Calculated properties

PBEsol on HSE06 geometries run on SiO2 on Si(001), Si dangling bond (backed by three O) with added Cl (charge 0; 2.9 Å into the amorphous SiO2 from the interface; nearest its centre are Si at 1.0 Å, Cl at 1.0 Å and O at 2.1 Å) in a stack (remark: atoms' shifts narrowly missed their lab check; one small model of the interface) finished: initial-state O 1s binding-energy shift caused by the defect (one atom 4.6 Å from the defect's centre) = 0.05 eV
PBEsol on HSE06 geometries run on m-HfO₂(001)/a-SiO₂ heterostructure, interstitial H (charge +1; 0.4 Å into the amorphous SiO2 from the interface; nearest its centre are H at 0.0 Å, O at 1.0 Å and O at 2.2 Å) in a stack (remark: atoms' shifts narrowly missed their lab check; one small model of the interface) finished: initial-state O 1s binding-energy shift caused by the defect (one atom 3.3 Å from the defect's centre, the lower in value of 2 sorts there) = 0.29 eV, initial-state O 1s binding-energy shift caused by the defect (one atom 3.3 Å from the defect's centre, the higher in value of 2 sorts there) = 0.51 eV, initial-state Hf 4f binding-energy shift caused by the defect (one atom 3.3 Å from the defect's centre) = 0.27 eV, initial-state O 1s binding-energy shift caused by the defect (one atom 3.4 Å from the defect's centre) = 0.41 eV